First-principles data

ordered In$_{0.8}$Al$_{0.2}$As$_{0.2}$Sb$_{0.8}$ in Imm2
functional: PBEsol
ΔH$_{f}$: -0.1 eV atom⁻¹

ordered BaMg$_{0.25}$Cd$_{0.75}$ in Im$\bar{3}$m
functional: PBEsol
ΔH$_{f}$: -0.2 eV atom⁻¹